Computed values

| compound | symmetry | case | theory | remark | result |
|---|---|---|---|---|---|
| ordered PtSe1.5Te0.5 | #156 | -2% uniaxial strain along [1-100] | DFT-LDA | - | mean density of states in a window of roughly ±0.2 eV centred on EF 0.308 states/eV per atom |
| ordered Ga0.5Al0.5As0.25Sb0.75 | #156 | +2% biaxial strain in the (11-20) plane | r2SCAN meta-GGA | - | mean density of states in a window of roughly ±0.2 eV centred on EF 0.022 states/eV per atom; E_strained − E_unstrained 8.342 meV atom⁻¹; mean in-plane stress σ∥ (positive = tensile) 2.366 GPa |
| Li3Cl2At | Imm2 | - | HSE06 hybrid DFT | - | Debye temperature (elastic) 174.7 K |
| CoWZrSi2 | #119 | +3% biaxial strain in the (110) plane, other dimensions held | HSE06 hybrid DFT | without LO-TO splitting | top zone-centre optical mode 451 1/cm |
| CsN3 | #123 | - | PET-MAD-S 1.6 (machine-learned potential) | - | cell volume per atom 22.9 Å³/atom |
| Rh10SnPb | C2/m | -1% uniaxial strain along [100] | PET-OMat-S (machine-learned potential) | - | cell volume per atom 15.2 Å³/atom |
| ZnLaCaSbO6 | #8 | - | r2SCAN meta-GGA | - | static relative permittivity 25.2 |
| Ag2GeSSe2 | #36 | - | r2SCAN meta-GGA | - | cell volume per atom 24.4 Å³/atom |